Formula  Symmetry  Case  Functional  Remark  Result
Ag2RhF8  C2/m  (100) surface, 4.8 Å film  HISS  doubtful: the cells may be in different spin or electronic states, so their differences needn't come from the stated change  theoretical Eg 0.00 eV
Cu4NiPt5  P4/mmm  (110) surface, 5.8 Å film  PBEsol  -  work function φ 5.41 eV
Co2Ru5  R-3m  (11-20) surface, 4.0 Å film  PBEsol+DMFT  -  largest paramagnetic-state d-shell local moment at long times 1.133 μB; highest instantaneous on-site magnetic moment of the d electrons 1.744 μB; mass enhancement m*/m 2.140
MgZrPd2  Fm-3m  (110) surface, 6.9 Å film  mBEEF  doubtful  N(E) within ~0.2 eV of EF 0.721 states/eV per atom
Mg2SiGeO6  C2/m  -  PBEsol  doubtful  harmonic average of the effective mass of holes over crystal directions 2.028 m_e
Mn2Fe5Co  R3m  (11-20) surface, 4.8 Å film  r2SCAN  doubtful  E_surf 0.38 J/m2
SnZnS2  Cm  sheet, 1 layer  rVV10  doubtful  ionization energy 6.08 eV
Ag2Rh2La3Ge4  Immm  palladium atom occupying a silver lattice site, 1 in 6  r2SCAN  -  substitution energy -1.23 eV
Ge5Si  P2_1  neutral missing germanium atom (site 2 of 5), 24-atom cell, Si-rich  PBEsol  -  formation energy 2.63 eV
TlAlPo2  I4/mcm  (100) surface, 8.6 Å film  r2SCAN  -  ionization energy 5.39 eV
TlO3Cl  R3m  (11-20) surface, 6.0 Å film  GAM  -  CBM depth below vacuum 2.15 eV
Al5P2As3  C2  (100) surface, 8.8 Å film  r2SCAN+D4  -  CBM depth below vacuum 4.62 eV
Au3Sr  R-3m  -  TM  -  N(E) within ~0.2 eV of EF 0.328 states/eV per atom; mean carrier speed at the Fermi energy 8.127 10⁵ m/s
NiPt2Ti3Ge3  P3m1  -  LDA  doubtful: it includes the strain energy of another functional's geometry  formation energy -0.82 eV per atom
RhRuZrHf  F-43m  (110) surface, 6.9 Å film  HISS+SOC  doubtful  N(E) within ~0.2 eV of EF 0.431 states/eV per atom
Ni3RuY4  P4/mmm  neutral missing nickel atom (site 1 of 2), 32-atom cell  HSE06  -  N(E) within ~0.4 eV of EF 0.468 states/eV per atom
CdAg2SiTe4  I-42m  (100) surface, 15.7 Å film  MS-PBEl  -  ionization energy 5.46 eV
GaYF6  Fm-3m  (001) surface, 8.1 Å film  HISS  doubtful: it includes the strain energy of another functional's geometry  E_surf 0.68 J/m2
Mo4Se6TeS  P1  -  HSE06+D3(BJ)  -  N(E) within ~0.4 eV of EF 0.145 states/eV per atom; alloy formation enthalpy from the P-1 parent compounds Mo2Se3Te and Mo2Se3S 0.703 meV atom⁻¹
Zn5Cd2MgO8  Pm  neutral missing zinc atom (site 2 of 5), 32-atom cell, from the pure elements  PET-OMat-S+D3(BJ) (machine-learned potential)  -  formation energy 5.35 eV
Zr5SeO7  R3m  -  MACE-MPA-0 (machine-learned potential)  doubtful: it relaxed to a cell whose proportions differ from the given one's by over 8%  transverse acoustic velocity vT in polycrystalline form 2.854 km/s; Debye characteristic temperature from elastic data 390.7 K
CrMoC  P3m1  (11-20) surface, 7.3 Å film  PBEsol  -  mean NN distance 1.957 Å; vertical distance between the film's topmost and bottommost nuclei 5.976 Å; min. internuclear distance 1.876 Å
Zn2CdMgSe4  Cm  antimony atom occupying a selenium lattice site (next to 1 Cd, 1 Mg and 2 Zn), 1 in 16  GW (G0W0 from r2SCAN)  -  theoretical max. energy gap near EF 1.063 eV; theoretical HOMO-LUMO gap 0.913 eV
Sc4HfRu  P4/mmm  -  r2SCAN  -  N(E) within ~0.2 eV of EF 0.924 states/eV per atom
CsSbF4  C2  (100) surface, 7.5 Å film  LDA  -  CBM depth below vacuum 2.84 eV
Hg2ZnMgSTe3  Amm2  -  PBEsol  -  average bond length from Hg to its 4 closest atoms 2.755 Å
In8PAs3Sb4  Pmm2  silicon atom occupying an indium lattice site (site 8 of 8), 1 in 16  HSE06  -  theoretical HOMO-LUMO gap 0.000 eV
Ca2Au8Sn  P-1  -  HSE06  -  N(E) within ~0.4 eV of EF 0.277 states/eV per atom
In2ScNaCl6  R3  neutral scandium antisite on the indium site (site 1 of 2), 30-atom cell  TASK  doubtful: the cells may be in different spin or electronic states, so their differences needn't come from the stated change  net spin magnetisation per cell 2 μB; maximum spin magnetic moment on a single atom 0.597 μB
La2PAs  P4/mmm  (110) surface, 6.0 Å film  PBEsol  -  E_surf 0.66 J/m2
AlIn6As2Sb5  Cm  neutral missing indium atom (site 3 of 6), 42-atom cell, from the pure elements  r2SCAN+D4  -  formation energy 2.56 eV
Sn3NbS8  P3m1  bromine atom occupying a sulfur lattice site (site 3 of 8), 1 in 24  LDA  -  N(E) within ~0.4 eV of EF 0.293 states/eV per atom